Calculated properties

According to RPBE on r2SCAN geometries, dissolved Sn in ScAl (Pm-3m) (rich limits set by the pure elements or spontaneous vacancies, ignoring other compounds) (remark: the same calculation in r2SCAN missed its lab check; may not be converged with the cell's size; this route is in doubt) has an equilibrium activation energy for diffusion by the Sc vacancy mechanism, relative to its most stable site (Sc-rich limit) of 3.97 eV and a Q (V_Sc mechanism, equilibrium, Al-rich, from the most stable site) of 1.37 eV.